{"formula": "Fe5PdPt6", "sg": "Immm", "xc": "SevenNet-l3i5 (machine-learned potential)", "formation energy [eV per atom]": -0.3}
{"formula": "tetragonal TaPd₇", "sg": "I4/mmm, No. 139", "xc": "rSCAN", "remark": "doubtful: it includes the strain energy of another functional's geometry", "formation energy [eV per atom]": -0.3}
{"formula": "trigonal In₃B₃As₄Sb₂", "sg": "P3m1, No. 156", "xc": "r²SCAN+D3(BJ)", "remark": "doubtful: it includes the strain energy of another functional's geometry", "formation energy [eV per atom]": 0.3}
{"formula": "orthorhombic Ag₂Zn₅Al", "sg": "Pbam, No. 55", "xc": "PBEsol", "formation energy [eV per atom]": 0.0}
{"formula": "monoclinic Ga₅Al₃Sb₅As₃", "sg": "Pm, No. 6", "xc": "PBEsol", "formation energy [eV per atom]": -0.1}
{"formula": "trigonal V₃S₄Se₂", "sg": "P3m1, No. 156", "xc": "r²SCAN+D3(BJ)", "formation energy [eV per atom]": -1.0}
{"formula": "Sr2HfTiSe6", "sg": "P4mm", "xc": "PBEsol", "formation energy [eV per atom]": -1.4}
{"formula": "monoclinic C₁₆H₈F₂N₂O₂", "sg": "P2₁/c, No. 14", "xc": "HSE06+D3(BJ)", "remark": "doubtful: it includes the strain energy of another functional's geometry", "formation energy [eV per atom]": -0.2}
{"formula": "trigonal TiSn₃S₆Te₂", "sg": "P3m1, No. 156", "xc": "r²SCAN+D3(BJ)", "formation energy [eV per atom]": -0.6}
{"formula": "In2GaAlAs4", "sg": "P3m1", "xc": "PBEsol+D3(BJ)", "remark": "doubtful: it includes the strain energy of another functional's geometry", "formation energy [eV per atom]": -0.2}
{"formula": "Ca3In3Sn2VO14", "sg": "P321", "xc": "r2SCAN", "formation energy [eV per atom]": -2.2}
{"formula": "trigonal W₂MoSe₂Te₄", "sg": "P3m1, No. 156", "xc": "PET-OMat-S (machine-learned potential)", "remark": "doubtful: it includes the strain energy of another functional's geometry", "formation energy [eV per atom]": -0.2}
{"formula": "tetragonal Mn₂STe", "sg": "I-42d, No. 122", "xc": "HSE06", "remark": "not the ground state", "formation energy [eV per atom]": -0.9}
{"formula": "monoclinic Co₃Ni₃Cu", "sg": "Cm, No. 8", "xc": "MACE-MPA-0 (machine-learned potential)", "formation energy [eV per atom]": 0.0}
{"formula": "monoclinic MoPt₃S₈", "sg": "C2/m, No. 12", "xc": "MACE-MPA-0 (machine-learned potential)", "remark": "doubtful: it includes the strain energy of another functional's geometry", "formation energy [eV per atom]": -0.3}
{"formula": "hexagonal WMo₃S₄Te₄", "sg": "P-6m2, No. 187", "xc": "rev-vdW-DF2", "formation energy [eV per atom]": -0.6}